According to PET-OMAD-S (machine-learned potential), GaInN$_{3}$Sc in P3m1 has an E$_{form}$ of -0.7 eV atom⁻¹. According to r2SCAN+rVV10, ordered Ge$_{0.9}$Si$_{0.1}$ in R3m (remark: doubtful: it includes the strain energy of another functional's geometry) has an E$_{form}$ of 0.0 eV atom⁻¹. At the PBE level, ZnGeN$_{2}$ (zinc germanium nitride) in P2$_{1}$/c (remark: doubtful: it includes the strain energy of another functional's geometry) shows an E$_{form}$ of -0.1 eV atom⁻¹. At the r2SCAN level, PbSe$_{4}$SnZn in I-4 shows an E$_{form}$ of -0.5 eV atom⁻¹.